DFT results

Ta$_{4}$Ru$_{2}$NiPdSn$_{4}$ (space group I$\bar{4}$) / r2SCAN+rVV10 / electron effective mass: 0.65 m0
V2Ga (space group Cmcm) / DFT-LDA / N(E) within ~0.2 eV of E$_{F}$: 0.746 states/eV per atom / G$_{H}$: 86.29 GPa / E$_{VRH}$: 224.6 GPa / ν$_{VRH}$: 0.301 / polycrystalline P-wave velocity: 6.422 km s⁻¹ / transverse sound velocity v$_{t}$ of the polycrystalline aggregate: 3.425 km s⁻¹